[GGA-PBEsol] diffusion of the Al vacancy along the Σ9 (221)[1-10] symmetric tilt grain boundary in CsCl-type RuAl (remark: not checked against measurements; not relaxed in its magnetic state): lowest-direction migration energy relative to bulk = -1.03 eV, migration barrier in the easiest direction minus the bulk's, plus the segregation energy = -2.24 eV